1. gas-phase dissociative ionization e⁻ + GaF3(NCMe) → GaF2(NCMe) + F⁺ + 2 e⁻, NCMe: acetonitrile: ωB97M-V//ωB97X-D3(BJ) (remark: not checked against measurements) thermochemical threshold energy at 0 K 23.02 eV
2. monoclinic ZrO2 in P21/c, Ca migration by the interstitial mechanism, path: the lowest for long-range travel within one plane, charge +2: HSE06 (remark: a rival form or path lies close; not checked against measurements) lowest principal value of the saddle's elastic dipole less the ground state's orientation average (positive if it expands the crystal) 4.6 eV, middle principal value of the saddle's elastic dipole less the ground state's orientation average (positive if it expands the crystal) 7.4 eV, highest principal value of the saddle's elastic dipole less the ground state's orientation average (positive if it expands the crystal) 15.4 eV
3. bare C54-TiSi2(001), reaction Hf(NMe2)4 → C8H23HfN4* + H* (by C-H scission; Hf(NMe2)4 = tetrakis(dimethylamido)hafnium) at a full inhibitor layer of butylphosphonic acid (bound by BuPO3H2 → PC4H10O3* + H*; 3.8 per nm²), less one molecule per cell,, 1.57 nm² cell, gas at 10 Pa: transition-state theory on rev-vdW-DF2//r²SCAN+rVV10 (remark: not checked against measurements; the slab has a lower form; with estimated vibrations) log10 of the rate constant of the reaction from the adsorbed state in s⁻¹ (250 °C) -2.5
4. pristine Cu(111), reaction Ru(EtCp)2 → Ru(EtCp)* + EtCp* (Ru(EtCp)2 = bis(ethylcyclopentadienyl)ruthenium) at a full inhibitor layer of butylamine (bound by BuNH2 → C4H10N* + ½ H2; 6.1 per nm²), less one molecule per cell,, 10 Pa gas pressure, 1.48 nm² cell: transition-state theory on r²SCAN+rVV10 (remark: not checked against measurements; from a constrained structure, not a true saddle; the inhibitors move aside, over an unknown barrier; with estimated vibrations) log10 of the prefactor of the reaction from the adsorbed state in s⁻¹ (250 °C) 13.9, log10 of the rate constant of the reaction from the adsorbed state in s⁻¹ (250 °C) -44.6